Calculated properties

Crystal & Space group & Theory & Result \\
\hline
NH4Eu(SO4)2 & P21/c & r2SCAN+rVV10 & site moments (Eu) 6.01 μB \\
NbFe4B2 & Cmmm & r²SCAN & site moments (Nb) -0.11 μB; site moments (B) -0.07 μB \\
Rb3Y2PuSe6 & C2/m & r2SCAN+rVV10 & site moments (Pu) 4.83 μB \\
CsScVF6 & Imma & r2SCAN+U & site moments (V) 2.25 μB \\
VCo4Pt & P6/mmm & r²SCAN & site moments (V) -1.66 μB; site moments (Co) 1.83 μB; site moments (Pt) 0.16 μB \\
Eu2NI & R-3m & r2SCAN+rVV10 & site moments (Eu) 6.67 μB; site moments (N) -0.23 μB \\
Li4CrSnO6 & C2 & r2SCAN+U & site moments (Cr) 1.69 μB \\
Sr2Ca5Ag2 & Cmce & r²SCAN & site moments (Sr) 0.08 μB \\
Na4Np3TaN8 & R-3m & r²SCAN & site moments (Np) 1.95 μB \\
K4CuNp3O12 & I4/mmm & r2SCAN+U & site moments (Cu) 0.62 μB \\
YMnNiSi2 & I-4m2 & r²SCAN & site moments (Y) 0.05 μB; site moments (Mn) 3.32 μB; site moments (Ni) 0.39 μB; site moments (Si) -0.04 μB \\
MnTeS & P3m1 & r2SCAN+rVV10 & site moments (Mn) 3.37 μB; site moments (Te) -0.26 μB; site moments (S) -0.09 μB \\